Within r2SCAN molecular dynamics, a lattice Si atom given an initial recoil energy in cubic Si (Fd3̄m) (E_PKA = 14.3 eV, one run, T = 0 K, 144 atoms, CN = 4 (Si), initial velocity along [-1 -0.48 0.9], 16° off the PKA→bonded neighbor vector, impact parameter b = 0.7 Å to Si 2.3 Å ahead) is found to have a PKA displacement at t = 3.43 fs of 0.34 Å, a PKA displacement at t = 5.83 fs of 0.56 Å, a PKA displacement at t = 8.54 fs of 0.77 Å, a PKA displacement at t = 12.15 fs of 0.96 Å, a PKA displacement at t = 17.54 fs of 1.09 Å and a PKA displacement at t = 25.16 fs of 1.19 Å.
A recoiling N atom in AlN (P63mc) (wurtzite structure, bonded to 4 Al, 192-atom cell at 0 K, kicked about 3° off [11-20], 38° from pointing at a bonded neighbour, on a line that passes 0.2 Å from the N atom 3.1 Å ahead, one trajectory after a recoil of 20.6 eV) was studied in r2SCAN molecular dynamics, where its PKA displacement at t = 2.7 fs equals 0.45 Å, its PKA displacement at t = 3.41 fs equals 0.56 Å, its PKA displacement at t = 5.75 fs equals 0.88 Å, its PKA displacement at t = 8.47 fs equals 1.19 Å, its PKA displacement at t = 12.34 fs equals 1.58 Å and its PKA displacement at t = 18.09 fs equals 2.10 Å.
Within r2SCAN molecular dynamics, a lattice Ge atom given an initial recoil energy in cubic ordered Si₀.₅Ge₀.₅ (F4̄3m) (E_PKA = 22.6 eV, one run, T = 0 K, 144 atoms, CN = 4 (Si), initial velocity along [-0.2 -1 -0.57], 29° off the PKA→bonded neighbor vector, impact parameter b = 1.2 Å to Si 2.1 Å ahead) is found to have a PKA displacement at t = 665.39 fs of 0.51 Å and a PKA displacement at t = 999.11 fs of 0.09 Å.
Within r2SCAN molecular dynamics, a lattice O atom given an initial recoil energy in cubic MgO (Fm3̄m) (E_PKA = 35.7 eV, one run, T = 0 K, 184 atoms, CN = 6 (Mg), initial velocity along [0.59 -0.85 -1], 46° off the PKA→bonded neighbor vector, impact parameter b = 0.8 Å to Mg 3.5 Å ahead) is found to have a PKA displacement at t = 2.71 fs of 0.56 Å, a PKA displacement at t = 3.8 fs of 0.77 Å, a PKA displacement at t = 5.48 fs of 1.09 Å, a PKA displacement at t = 8.47 fs of 1.61 Å, a PKA displacement at t = 12.52 fs of 2.24 Å and a PKA displacement at t = 18.33 fs of 2.75 Å.